DFT results

| formula | symmetry | case | experiment | functional | remark | calculated direct band gap [eV] |
|---|---|---|---|---|---|---|
| InAlSb2 | Pmc2_1, no. 26 | - | - | DFT-PBEsol | - | 0.508 |
| WSSe | - | 2D sheet, -1.5% in-plane biaxial strain | - | DFT-PBEsol | - | 2.059 |
| wurtzite zinc monosulfide | P6_3mc, no. 186 | - | band gap = 3.91 eV (2H, 2 K, gap at Gamma) | PBE0 | - | 4.038 |
| TlGaTi2S6 | Pmm2, no. 25 | under biaxial strain of -0.8% in the (001) plane | - | DFT (LDA) | doubtful: the gap is so narrow that the bands may be crossed or inverted | 0.336 |